Calculated properties

KMgInCl₄ in P2₁/m, No. 11 by r²SCAN+rVV10 => K 3p orbital occupancy per atom 6.0, band center ε_3p − E_VBM of occupied K states -12.33 eV, In 5s orbital occupancy per atom 2.0, band center ε_5s − E_VBM of occupied In states -1.67 eV, In 5p orbital occupancy per atom 0.7, Cl 3p orbital occupancy per atom 5.7